At the PBEsol level, tetragonal Al₄Pt₅W [P4/mmm, no. 123] shows an elastic constant C33 of 281.0 GPa, an elastic constant C44 of 83.63 GPa, a Poisson's ratio (Hill average) of 0.364, a longitudinal speed of sound in a polycrystal of 4.648 km/s, a transverse speed of sound in a polycrystal of 2.150 km/s and an elastic Debye temperature of 296.4 K.